First-principles data

A Si atom (in Cl2HSi; bonded to H and 2 Cl, and to O of the surface) of reacted SiHCl3 (split into Cl2HSi (on O) and Cl (on Al)) on amorphous Al2O3 with 7.2 F per nm² (coverage 0.90 per nm²) was studied in r²SCAN+rVV10 (remark: one small patch, and a learned potential made the glass; the surface is metastable, as it has a lower form; other products may be lower), where its bond length d(Si-H) equals 1.49 Å, its Si-Cl bond length (min) equals 2.00 Å, its length of the longest silicon–chlorine bond equals 2.01 Å, its length of the Si-O bond to the substrate equals 1.67 Å and its height above the topmost non-hydrogen atom of the adsorbate-free surface equals -0.7 Å.